Calculated properties

Calculations on a tungsten-for-gallium substitution in InGaZnO4 (P2/m) (cation-ordered cell, minimum-energy defect configuration for every charge state) with HSE06 hybrid DFT (remark: not checked against measurements) yield a relaxation volume of the defect with charge +1, electron chemical potential at the VBM of 8.7 Å³ and a relaxation volume of the defect with charge +1, electron chemical potential at the CBM of 12.4 Å³.